DFT results

We ran r2SCAN+rVV10 on Ca/Hf co-doped BaTiO3 perovskite (2 Ca replacing Ba and 2 Hf replacing Ti per 8 f.u.) (stress-free SQS, one configuration, sp. gr. Cm, pseudocubic c ≥ b ≥ a) (remark: this method missed its lab check; the cell is polar, so this may be a frozen ferroelectric's response) and found that its soft-mode frequency (E ∥ a) is 178 cm-1, its soft-mode wavenumber along b is 178 cm-1, its soft phonon frequency for polarization along c is 154 cm-1, its fractional soft-mode contribution to ε_ion along a is 0.13, its soft-mode fraction of the ionic dielectric constant along b is 0.13 and its Δε_soft/ε_ion along c is 0.16.
When hafnium-substituted rock-salt MgO with 2 Mg vacancies, 2 Hf for Mg per 16 formula units (most favorable arrangement found, cell and ions relaxed, space group C2/m, referred to pseudo-cubic axes a ≤ b ≤ c) is calculated with r2SCAN+rVV10 (remark: this method missed its lab check), the soft-mode frequency (E ∥ a) is 368 cm-1, the soft-mode wavenumber along b is 241 cm-1, the soft phonon frequency for polarization along c is 241 cm-1, the fractional soft-mode contribution to ε_ion along a is 0.12, the soft-mode fraction of the ionic dielectric constant along b is 0.21 and the Δε_soft/ε_ion along c is 0.21.
We ran LDA on a (110)-oriented rock-salt MgO/ZnO superlattice (3 and 1 cation planes in turn, stress-free, space group Pmmm, pseudocubic axes a ≤ b) (remark: the same calculation in r2SCAN+rVV10 missed its lab check) and found that its soft-mode frequency (E ∥ a) is 154 cm-1, its soft-mode wavenumber along b is 154 cm-1, its soft phonon frequency for polarization along c is 208 cm-1, its fractional soft-mode contribution to ε_ion along a is 0.13, its soft-mode fraction of the ionic dielectric constant along b is 0.13 and its Δε_soft/ε_ion along c is 0.12.
When a rutile cell of 8 TiO2 formula units with 2 Ti replaced with La and 2 Li inserted interstitially (minimum-energy configuration among those examined, no residual stress, sp. gr. P1, rutile parent-cell axes (a ≤ b)) is calculated with r2SCAN+rVV10 (remark: this method missed its lab check; the rutile cell is partly reconstructed; another form of the cell is lower in this method; undoped rutile TiO2 comes out much too soft), the soft-mode frequency (E ∥ a) is 89 cm-1, the soft-mode wavenumber along b is 96 cm-1, the soft phonon frequency for polarization along c is 299 cm-1, the fractional soft-mode contribution to ε_ion along a is 0.09, the soft-mode fraction of the ionic dielectric constant along b is 0.10 and the Δε_soft/ε_ion along c is 0.10.
When perovskite SrZrO3 with 4 Zr replaced by Sn in a supercell of 8 formula units (one quasi-random atomic arrangement, vanishing stress tensor, symmetry P-1, pseudo-cubic axes a, b, c from shortest to longest) is calculated with r2SCAN+rVV10 (remark: this method missed its lab check), the soft-mode frequency (E ∥ a) is 145 cm-1, the soft-mode wavenumber along b is 144 cm-1, the soft phonon frequency for polarization along c is 237 cm-1, the fractional soft-mode contribution to ε_ion along a is 0.19, the soft-mode fraction of the ionic dielectric constant along b is 0.17 and the Δε_soft/ε_ion along c is 0.14.
We ran r2SCAN+rVV10 on perovskite SrZrO3 with 1 Zr replaced by Si in a supercell of 8 formula units (SG R-3, σ_ij = 0, pseudocubic a ≤ b ≤ c) (remark: this method missed its lab check) and found that its soft-mode frequency (E ∥ a) is 73 cm-1, its soft-mode wavenumber along b is 73 cm-1, its soft phonon frequency for polarization along c is 73 cm-1, its fractional soft-mode contribution to ε_ion along a is 0.19, its soft-mode fraction of the ionic dielectric constant along b is 0.19 and its Δε_soft/ε_ion along c is 0.19.
When Ruddlesden-Popper-type Sr4Sn3O10 (P21/c symmetry, relaxed to zero stress, a ≤ b along the ideal RP parent axes) is calculated with r2SCAN+rVV10 (remark: this method missed its lab check; the Ruddlesden-Popper cell can't hold tilts that may lower it), the soft-mode frequency (E ∥ a) is 127 cm-1, the soft-mode wavenumber along b is 127 cm-1, the soft phonon frequency for polarization along c is 154 cm-1, the fractional soft-mode contribution to ε_ion along a is 0.16, the soft-mode fraction of the ionic dielectric constant along b is 0.16 and the Δε_soft/ε_ion along c is 0.16.
When perovskite BaTiO3 with 2 K at Ba sites and 2 Ta at Ti sites among 8 formula units (stress-free SQS, one configuration, sp. gr. Cm, pseudocubic c ≥ b ≥ a) is calculated with PBEsol (remark: the same calculation in r2SCAN+rVV10 missed its lab check; the cell is polar, so this may be a frozen ferroelectric's response), the soft-mode frequency (E ∥ a) is 153 cm-1, the soft-mode wavenumber along b is 153 cm-1, the soft phonon frequency for polarization along c is 165 cm-1, the fractional soft-mode contribution to ε_ion along a is 0.16, the soft-mode fraction of the ionic dielectric constant along b is 0.16 and the Δε_soft/ε_ion along c is 0.36.
When a (111)-oriented rock-salt MgO/ZnO superlattice (period of 2 + 2 cation planes, relaxed to zero stress, R-3m, pseudocubic frame with a ≤ b ≤ c) is calculated with PBEsol (remark: the same calculation in r2SCAN+rVV10 missed its lab check), the soft-mode frequency (E ∥ a) is 225 cm-1, the soft-mode wavenumber along b is 225 cm-1, the soft phonon frequency for polarization along c is 225 cm-1, the fractional soft-mode contribution to ε_ion along a is 0.30, the soft-mode fraction of the ionic dielectric constant along b is 0.30 and the Δε_soft/ε_ion along c is 0.30.
When Bi/Sc co-doped BaTiO3 perovskite (2 Bi replacing Ba and 2 Sc replacing Ti per 8 f.u.) (stress-free SQS, one configuration, sp. gr. Cm, pseudocubic c ≥ b ≥ a) is calculated with LDA (remark: the same calculation in r2SCAN+rVV10 missed its lab check; the cell is polar, so this may be a frozen ferroelectric's response), the soft-mode frequency (E ∥ a) is 58 cm-1, the soft-mode wavenumber along b is 58 cm-1, the soft phonon frequency for polarization along c is 58 cm-1, the fractional soft-mode contribution to ε_ion along a is 0.24, the soft-mode fraction of the ionic dielectric constant along b is 0.24 and the Δε_soft/ε_ion along c is 0.14.
When perovskite KTaO3 with 1 Ta replaced by Nb in a supercell of 8 formula units (SG R3m, σ_ij = 0, pseudocubic a ≤ b ≤ c) is calculated with PBEsol (remark: the same calculation in r2SCAN+rVV10 missed its lab check; functionals disagree on whether it's polar; the soft mode is very sensitive to the pseudopotentials; the cell is polar, so this may be a frozen ferroelectric's response), the soft-mode frequency (E ∥ a) is 78 cm-1, the soft-mode wavenumber along b is 78 cm-1, the soft phonon frequency for polarization along c is 78 cm-1, the fractional soft-mode contribution to ε_ion along a is 0.68, the soft-mode fraction of the ionic dielectric constant along b is 0.68 and the Δε_soft/ε_ion along c is 0.68.
We ran r2SCAN+rVV10 on anatase TiO2 with 1 Y for Ti and 1 V for Ti in 16 formula units (lowest arrangement found, stress-free, space group P1, the ideal anatase cell's axes a ≤ b) (remark: this method missed its lab check; the cell is polar, so this may be a frozen ferroelectric's response) and found that its soft-mode frequency (E ∥ a) is 257 cm-1, its soft-mode wavenumber along b is 249 cm-1, its soft phonon frequency for polarization along c is 313 cm-1, its fractional soft-mode contribution to ε_ion along a is 0.23, its soft-mode fraction of the ionic dielectric constant along b is 0.40 and its Δε_soft/ε_ion along c is 0.14.
When perovskite SrHfO3 with 1 La for Sr and 1 Li for Sr in 8 formula units (lowest arrangement found, stress-free, space group Pm, pseudocubic axes a ≤ b ≤ c) is calculated with PBEsol (remark: the same calculation in r2SCAN+rVV10 missed its lab check), the soft-mode frequency (E ∥ a) is 60 cm-1, the soft-mode wavenumber along b is 182 cm-1, the soft phonon frequency for polarization along c is 231 cm-1, the fractional soft-mode contribution to ε_ion along a is 0.10, the soft-mode fraction of the ionic dielectric constant along b is 0.16 and the Δε_soft/ε_ion along c is 0.13.
We ran r2SCAN+rVV10 on anatase-phase TiO2 with 1 Ti replaced by Lu and 1 O replaced by F in a cell of 16 formula units (lowest-energy configuration found, zero stress, space group Pm, axes of the ideal anatase cell with a ≤ b) (remark: this method missed its lab check; functionals disagree on whether it's polar; the cell is polar, so this may be a frozen ferroelectric's response) and found that its soft-mode frequency (E ∥ a) is 247 cm-1, its soft-mode wavenumber along b is 42 cm-1, its soft phonon frequency for polarization along c is 315 cm-1, its fractional soft-mode contribution to ε_ion along a is 0.60, its soft-mode fraction of the ionic dielectric constant along b is 0.33 and its Δε_soft/ε_ion along c is 0.38.
We ran PBEsol on anatase TiO2 with 1 Be for Ti and 2 Sb for Ti in 16 formula units (lowest arrangement found, stress-free, space group P1, the ideal anatase cell's axes a ≤ b) (remark: the same calculation in r2SCAN+rVV10 missed its lab check; the cell is polar, so this may be a frozen ferroelectric's response) and found that its soft-mode frequency (E ∥ a) is 90 cm-1, its soft-mode wavenumber along b is 253 cm-1, its soft phonon frequency for polarization along c is 314 cm-1, its fractional soft-mode contribution to ε_ion along a is 0.13, its soft-mode fraction of the ionic dielectric constant along b is 0.25 and its Δε_soft/ε_ion along c is 0.13.
When Ba-substituted rocksalt SrO (4 Ba_Sr per 16-f.u. cell) (one quasirandom arrangement, vanishing stress tensor, sp. gr. P1, pseudocubic directions labeled so that a ≤ b ≤ c) is calculated with LDA (remark: the same calculation in r2SCAN+rVV10 missed its lab check), the soft-mode frequency (E ∥ a) is 74 cm-1, the soft-mode wavenumber along b is 151 cm-1, the soft phonon frequency for polarization along c is 151 cm-1, the fractional soft-mode contribution to ε_ion along a is 0.15, the soft-mode fraction of the ionic dielectric constant along b is 0.22 and the Δε_soft/ε_ion along c is 0.39.